Calculated properties

Crystal & Case & Theory & Result \\
\hline
product-side complex on the gas-phase ligand-exchange pathway from MoO$_2$Br$_2$ + In(CH$_3$)$_3$ to MoO$_2$(CH$_3$)Br + In(CH$_3$)$_2$Br & 2S+1 = 1 & ωB97X-D3(BJ) & r(Mo–Br) of the scissile bond 2.84 Å; Mo–Br Mayer BO (bond cleaved in the reaction) 0.54; r(In–C) of the scissile bond 4.39 Å; In–C Mayer BO (bond cleaved in the reaction) 0.00; distance between the Mo and C atoms that become bonded in the reaction 2.11 Å; Mayer bond order (MBO) of the Mo–C bond created during the reaction 1.11 \\
gas-phase ligand-exchange intermediate (reactants MoO$_2$Br$_2$ + TiCl$_4$, products MoO$_2$BrCl + TiBrCl$_3$) & singlet, whose only reacting bonds are the old Mo-Br and the new Mo-Cl, off the path & ωB97X-D3(BJ) & r(Mo–Br) of the scissile bond 2.44 Å; Mo–Br Mayer BO (bond cleaved in the reaction) 1.12; r(Ti–Cl) of the scissile bond 4.79 Å; Ti–Cl Mayer BO (bond cleaved in the reaction) 0.00; distance between the Mo and Cl atoms that become bonded in the reaction 2.26 Å; Mayer bond order (MBO) of the Mo–Cl bond created during the reaction 1.14 \\